DFT results

YOs₂Si₂ (I4/mmm); HSE06; computed E_gap 0.00 eV
SnGe₄C (I-4m2), +1.5% biaxial strain in the (001) plane, other dimensions held; r2SCAN; mean nearest-neighbor separation 2.348 Å; distance from carbon to the closest atom in its first coordination shell 2.215 Å; longest center-to-vertex distance in the C coordination polyhedron 2.215 Å
Zr₃CoZn₂ (P4/mmm); PBEsol (remark: not the ground state; doubtful); bulk modulus K 131 GPa
Mg₃BN₃ (P4/mmm), at 4 GPa; r2SCAN; unit-cell parameter a 3.046 Å; c 7.775 Å; ρ 2.895 g/cm3; mean nearest-neighbor separation 1.738 Å; distance from magnesium to the closest atom in its first coordination shell 2.000 Å; longest center-to-vertex distance in the Mg coordination polyhedron 2.223 Å [lab value: Mg3BN3 (tetragonal, high-pressure phase): density 2.75 g/cm³]